Calculated properties

| Crystal | Space group | Case | Method | r$_{min}$(Ca–Se), charge state q = 0 [Å] | Magnitude of the Ca displacement from its lattice site for defect charge 0 [Å] |
|---|---|---|---|---|---|
| ordered Mg$_{0.25}$Zn$_{0.75}$Se | P-43m | Ca-on-Mg substitution, an ordered alloy | DFT-r2SCAN | 2.77 | 0.02 |